Simulation summary

harmonic transition-state theory on RPBE//rev-vdW-DF2 predicts that the Mo(110) surface reaction step MoF5(s) + SiH3(s) → MoF4(s) + SiH3F(s), with (s) denoting an adsorbed surface species (remark: the path may rise further; only an estimate, as no saddle converged) has a log10(kf/s⁻¹) at 200 °C, per site at unit coverages of 3.8, a log10(kf/s⁻¹) at 300 °C, per site at unit coverages of 5.2, a log10(kf/s⁻¹) at 400 °C, per site at unit coverages of 6.1 and a base-10 logarithm of the per-site reverse rate constant in s⁻¹ at 300 °C and unit coverages of -1.0.
harmonic transition-state theory on RPBE//rev-vdW-DF2 predicts that the reaction CH3C(CH)C(CH2)CH3* → CH3C(C)C(CH2)CH3* + H* on Ru(10-15) has a log10 of the forward rate constant in s⁻¹ at 200 °C of 11.9, a log10 of the forward rate constant in s⁻¹ at 300 °C of 12.2, a log10 of the forward rate constant in s⁻¹ at 400 °C of 12.4 and a base-10 logarithm of the per-site reverse rate constant in s⁻¹ at 300 °C and unit coverages of 5.4.